Simulation summary

## W₃₁Cd(211) slab (Fm3̄m, no. 225)
r²SCAN results
surface energy: 3.60 J/m²

## TaNi₉Sb₂ (P4/mmm, no. 123)
PBEsol results
shear modulus G: 75 GPa
elastic modulus (E): 200 GPa

## K₅BaNbAs₄ (Cc, no. 9)
r²SCAN results
formation energy from the elements: -0.82 eV atom⁻¹

## Pb₈Zr₄Ti₃GeO₂₄(001) slab (I4mm, no. 107)
r²SCAN results
remark: may be polar
surface energy: 0.97 J/m²

## BaPr2PdO5 (P4/mbm)
HSE06 results
remark: 4f levels left out
calculated smallest direct gap: 4.18 eV

## InSbSe (Pnma, no. 62)
r²SCAN+rVV10, over all directions results
CBM effective mass: 0.17 m0

## ordered Ga₁.₅Al₀.₅O₃ (R3̄, no. 148)
r²SCAN+rVV10 results
DOS effective mass of electrons m_de: 0.30 m0
DOS effective mass m_d* for holes: 7.27 m0
minimum energy separation to the next conduction band for states near the CBM: 2.49 eV
electron effective mass in the lightest direction: 0.30 m0
m*_e along the heaviest axis: 0.31 m0
magnitude of the exchange splitting of the conduction band edge: 0.00 eV

## ordered In₀.₁₂₅Ga₀.₈₇₅N(001) slab (Cm, no. 8)
r²SCAN+rVV10 results
surface energy: 1.95 J/m²

## CaMgPb(210) slab (Pnma, no. 62)
r²SCAN results
E_vac − E_VBM: 3.99 eV

## lisiguangite (BiCuPtS₃)
the study of doping limits (r²SCAN+rVV10, against HSE06's band edges) results
CBM energy minus n-type Fermi-level pinning energy: -0.15 eV

## Mg₂CdZnSe₄ (I4̄2m, no. 121)
QSGW results
calculated energy band gap: 3.86 eV

## RbAg₇B₂₄O₄₀ (P1, no. 1)
r²SCANh results
atomic volume: 9.4 Å³/atom

## Mn₂Fe₃Ge(213̄0) slab (P6₃/mmc, no. 194)
r²SCAN results
surface energy: 1.75 J/m²

## spinel ZnGa2O4 (Fd-3m), (100) surface
PBEsol results
surface energy: 1.25 J/m²

## SnB₂O₃F₂ (P31m, no. 157)
r²SCAN results
ρ: 4.46 g/cm^3
energy above the lowest-energy combination of other phases: -22 meV/atom
cohesive energy: 5.76 eV atom⁻¹

## Ce₃Ag₄Sn₄(011) slab (Immm, no. 71)
r²SCAN results
surface energy: 0.97 J/m²

## Zr₈C₃N₂ (C2/m, no. 12), C self-interstitial
r²SCAN results
C binding energy (one added atom): 2.22 eV
change in cell volume induced by one extra carbon atom: 0.1 Å³
net cell magnetic moment change ΔM for one added C atom: 0.00 μB

## ZnC₂S₂O₆F₆ (R3̄, no. 148)
r²SCAN+rVV10 results
total magnetic moment per atom: 0.00 μB/atom

## Rh₂InTe (P2₁/c, no. 14)
r²SCAN results
formation energy from the elements: -0.41 eV atom⁻¹

## CuIn3Sb2Te2 (C2)
HSE06 results
calculated energy band gap: 0.57 eV

## Nb₂C (Pnma, no. 62)
RPBE results
RPBE-calculated hydrogen adsorption energy ΔE_H*: -1.07 eV

## CsYZnTe₃(100) slab (Cmcm, no. 63), atoms: as cut
HSE06, as a correction to r²SCAN+rVV10 results
remark: a learned potential puts a cut that couldn't be used 0.06 J/m² lower
IP (HSE06): 4.58 eV
depth of the HSE06 conduction band minimum below the vacuum level: 2.60 eV

## TiTa4W3 (Pmmm)
PBEsol results
formation energy from the elements: -0.06 eV atom⁻¹

## Sc₄N(021) slab (C2/c, no. 15)
r²SCAN+rVV10 results
workfunction: 3.39 eV